{"compound": "Ag-Al compound AgAl5", "space_group": "P4/mmm, tetragonal", "method": "r²SCAN", "cell parameter a [Å]": 2.871, "unit-cell edge length c [Å]": 11.78}
{"compound": "YSc2WHf3N8", "space_group": "C2/m, monoclinic", "method": "vdW-DF-C09", "remark": "doubtful: it includes the strain energy of another functional's geometry", "alloy formation enthalpy from the R-3m parent compounds Sc3WHf3N8 and Y3WHf3N8 [meV per atom]": 17.82}
{"compound": "In3Ga5TeSe7", "space_group": "P3m1", "system": "Al substituting for Ga (site 3 of 5), 1 in 15", "method": "rVV10", "substitutional energy [eV]": -0.4}
{"compound": "ScBi2S4Br", "space_group": "C2/m", "system": "neutral S-on-Br antisite, 48-atom cell", "method": "GGA-PBEsol", "remark": "doubtful: it relaxed to a cell whose proportions differ from the given one's by over 8%", "total magnetic moment per cell [Bohr magnetons]": 1, "largest on-site spin moment [Bohr magnetons]": 0.636}